When PbBi2TiO6 in Pmm2 is calculated with r²SCAN (remark: doubtful), the mean electron mass is 0.59 m_e.
We ran MACE-MPA-0 (machine-learned potential) on BiCuRhLi in #216 and found that its volume is 16 Å³/atom.
We ran PBEsol on In2PAs in P-4m2 and found that its lattice constant a is 4.234 Å, its lattice constant c is 5.973 Å, its density is 5.203 g/cm³ and its mean distance to the nearest neighbour is 2.577 Å.
We ran PBEsol on Mg2STe in P3m1 and found that its lowest optical phonon at the zone centre (negative if imaginary) is 60.12 cm⁻¹.